α-quartz SiO2 in P3221, As on Si's site next to Ga on Si's site, charge +1, spin 1/2, about C1 symmetry | DD-PBE0 on HSE06 geometries (remark: HSE06, which gave the structure, may spread the hole too far) | total arsenic spin population: 0.00 electrons | total gallium spin population: -0.01 electrons | total oxygen spin population: 1.02 electrons | total silicon spin population: -0.01 electrons
gallium monoarsenide, N-Se pair (N<sub>As</sub>–Se<sub>As</sub>), charge 0, spin 1/2, about Cs symmetry | PBEsol on HSE06 geometries (remark: this charge is never the stable one; the cell is far too small for this state) | total arsenic spin population: 0.40 electrons | total gallium spin population: 0.53 electrons | total nitrogen spin population: 0.05 electrons | total selenium spin population: 0.01 electrons